Calculated properties

a free-standing rutile (P42/mnm) TiO2(101) slab with 6 cation layers (+2% in-plane biaxial strain, unpassivated) was studied in r2SCAN+rVV10 (remark: not checked against measurements; these methods wrongly put other TiO2 phases below rutile), where its energy relative to the bulk rutile (P42/mnm) phase without strain equals 408.5 meV per cation and its energy of the equally strained crystal that it was cut from relative to the bulk rutile (P42/mnm) phase without strain equals 30.1 meV per cation.